DFT-PBEsol gives PbS3SeSn3 (#8) (remark: doubtful: the cell and its end members may not have kept one structure) a mixing enthalpy with respect to C2/m Pb4S3Se and C2/m Sn4S3Se of 2.182 meV per atom.